Computed values

With r²SCAN+U, we obtain for Cs2MgMnCl6 in Fm-3m a magnetic moment per atom of 0.00 μB per atom.

Calculations on NaGeBr3 in R3c with r²SCAN+rVV10 yield a magnetic moment per atom of 0.00 μB per atom.

Calculations on LiGe2BrCl2 in P-3m1 with r²SCAN+D4 yield a magnetic moment per atom of 0.00 μB per atom.

With r²SCAN+rVV10, we obtain for Cd2SbI in I-42d a magnetic moment per atom of 0.00 μB per atom.

Calculations on Cs4BrF2 in R-3m with r²SCAN+rVV10 yield a magnetic moment per atom of 0.00 μB per atom.

With r²SCAN+D4, we obtain for boron nitride in Cmme a magnetic moment per atom of 0.00 μB per atom.

Calculations on Mn2MoB4 in Immm with PBE yield a magnetic moment per atom of 0.49 μB per atom.

With r²SCAN, we obtain for NbTi2As in P42/mmc a magnetic moment per atom of 0.00 μB per atom.

With r²SCAN, we obtain for BeMg4Si10O25 in Cc a magnetic moment per atom of 0.00 μB per atom.

Calculations on Li2CaSiO4 in Pmc21 with r²SCAN yield a magnetic moment per atom of 0.00 μB per atom.

Calculations on CuNb6Ge in Pm-3 with r²SCAN yield a magnetic moment per atom of 0.00 μB per atom.

Calculations on ThTeO5 in Immm with r²SCAN yield a magnetic moment per atom of 0.00 μB per atom.

Calculations on Ni2SrBaP2 in P-3m1 with r²SCAN (remark: the magnetic order is undecided) yield a magnetic moment per atom of 0.04 μB per atom.

Calculations on Ga2Ra3N4 in Pnna with r²SCAN yield a magnetic moment per atom of 0.00 μB per atom.

Calculations on GaAsO4 in P-43n with HSE06 yield a magnetic moment per atom of 0.00 μB per atom.

With r²SCAN, we obtain for Nb3Ba2SbO12 in P1 a magnetic moment per atom of 0.00 μB per atom.

With PBE, we obtain for rock-salt columbium carbide in Fm-3m a magnetic moment per atom of 0.00 μB per atom.

With r²SCAN+rVV10, we obtain for chalcopyrite zinc germanium diarsenide in I-42d a magnetic moment per atom of 0.00 μB per atom.

With r²SCAN+rVV10, we obtain for HgLiKS2 in P3m1 a magnetic moment per atom of 0.00 μB per atom.

With r²SCAN, we obtain for ScNa3Br6 in P21/c a magnetic moment per atom of 0.00 μB per atom.

Calculations on bismuth(III) bromide in R-3c with r²SCAN+rVV10 yield a magnetic moment per atom of 0.00 μB per atom.

With r²SCAN, we obtain for SrRh2B2 in I4/mmm a magnetic moment per atom of 0.00 μB per atom.

With r²SCAN+rVV10, we obtain for Rb4ZnSb2 in R-3m a magnetic moment per atom of 0.00 μB per atom.

With rev-vdW-DF2, we obtain for Th2SiI2 in P-3m1 a magnetic moment per atom of 0.00 μB per atom.